First-principles data

1. MoTe2, sheet: rev-vdW-DF2 unit-cell parameter a 3.529 angstrom, average nearest-neighbor distance 2.729 angstrom, geometric thickness (center to center of the outermost atoms) 3.629 angstrom